r2SCAN gives GaCuRhMg in F4̄3m, No. 216 an imaginary part of the interband dielectric function at 0.5 eV of 41, an imaginary part of the interband dielectric function at 0.75 eV of 27, an imaginary part of the interband dielectric function at 1 eV of 8.5, an imaginary part of the interband dielectric function at 1.25 eV of 3.7, an imaginary part of the interband dielectric function at 1.5 eV of 3.6 and an imaginary part of the interband dielectric function at 2 eV of 6.4.
r2SCAN predicts that ZrHfCuS₄ in Imma, No. 74 has an imaginary part of the interband dielectric function at 3 eV of 5.3 and an imaginary part of the interband dielectric function at 5 eV of 6.1.
r2SCAN predicts that Co7Pd in Fm-3m has an imaginary part of the interband dielectric function at 0.5 eV of 95, an imaginary part of the interband dielectric function at 0.75 eV of 60, an imaginary part of the interband dielectric function at 1 eV of 35, an imaginary part of the interband dielectric function at 1.25 eV of 27, an imaginary part of the interband dielectric function at 1.5 eV of 18 and an imaginary part of the interband dielectric function at 2 eV of 18.
r2SCAN predicts that AuCu₁₅Pt₄ in P4/mmm, No. 123 has an imaginary part of the interband dielectric function at 0.5 eV of 28, an imaginary part of the interband dielectric function at 0.75 eV of 35, an imaginary part of the interband dielectric function at 1 eV of 41, an imaginary part of the interband dielectric function at 1.25 eV of 28, an imaginary part of the interband dielectric function at 1.5 eV of 24 and an imaginary part of the interband dielectric function at 2 eV of 17.
r2SCAN gives Ga₃ZnPt₄La₂ in P4̄m2, No. 115 an imaginary part of the interband dielectric function at 0.5 eV of 77, an imaginary part of the interband dielectric function at 0.75 eV of 53, an imaginary part of the interband dielectric function at 1 eV of 35, an imaginary part of the interband dielectric function at 1.25 eV of 25, an imaginary part of the interband dielectric function at 1.5 eV of 19 and an imaginary part of the interband dielectric function at 2 eV of 13.
r2SCAN predicts that Ga₂In₄Sr₃ in C2/m, No. 12 has an imaginary part of the interband dielectric function at 3 eV of 14 and an imaginary part of the interband dielectric function at 5 eV of 4.0.
r2SCAN gives Sn₂PdLa in P2₁/m, No. 11 an imaginary part of the interband dielectric function at 0.5 eV of 42, an imaginary part of the interband dielectric function at 0.75 eV of 26, an imaginary part of the interband dielectric function at 1 eV of 17, an imaginary part of the interband dielectric function at 1.25 eV of 17, an imaginary part of the interband dielectric function at 1.5 eV of 20 and an imaginary part of the interband dielectric function at 2 eV of 18.
r2SCAN gives NpSiH in Cmcm, No. 63 an imaginary part of the interband dielectric function at 3 eV of 14 and an imaginary part of the interband dielectric function at 5 eV of 8.2.
r2SCAN predicts that GaZn₂Pt₈ in C2/m, No. 12 has an imaginary part of the interband dielectric function at 3 eV of 13 and an imaginary part of the interband dielectric function at 5 eV of 6.0.
r2SCAN gives CdAu₂Ca₅ in I4/mcm, No. 140 an imaginary part of the interband dielectric function at 3 eV of 1.5 and an imaginary part of the interband dielectric function at 5 eV of 3.9.
r2SCAN predicts that TiZrC in C2/m, No. 12 has an imaginary part of the interband dielectric function at 0.5 eV of 45, an imaginary part of the interband dielectric function at 0.75 eV of 36, an imaginary part of the interband dielectric function at 1 eV of 26, an imaginary part of the interband dielectric function at 1.25 eV of 26, an imaginary part of the interband dielectric function at 1.5 eV of 22 and an imaginary part of the interband dielectric function at 2 eV of 13.
r2SCAN predicts that SnPd₄Sb₃ in Imm2, No. 44 has an imaginary part of the interband dielectric function at 0.5 eV of 75, an imaginary part of the interband dielectric function at 0.75 eV of 45, an imaginary part of the interband dielectric function at 1 eV of 35, an imaginary part of the interband dielectric function at 1.25 eV of 28, an imaginary part of the interband dielectric function at 1.5 eV of 26 and an imaginary part of the interband dielectric function at 2 eV of 16.
r2SCAN predicts that Zr3P2 in Pnma has an imaginary part of the interband dielectric function at 3 eV of 13 and an imaginary part of the interband dielectric function at 5 eV of 9.7.
r2SCAN predicts that ZnRh₄Zr₃ in R3̄m, No. 166 has an imaginary part of the interband dielectric function at 3 eV of 17 and an imaginary part of the interband dielectric function at 5 eV of 13.
r2SCAN+rVV10 predicts that RhNiTe₄ in C2/m, No. 12 has an imaginary part of the interband dielectric function at 0.5 eV of 54, an imaginary part of the interband dielectric function at 0.75 eV of 38, an imaginary part of the interband dielectric function at 1 eV of 33, an imaginary part of the interband dielectric function at 1.25 eV of 28, an imaginary part of the interband dielectric function at 1.5 eV of 28 and an imaginary part of the interband dielectric function at 2 eV of 21.
r2SCAN gives MoW₅V₆ in Immm, No. 71 an imaginary part of the interband dielectric function at 3 eV of 21 and an imaginary part of the interband dielectric function at 5 eV of 21.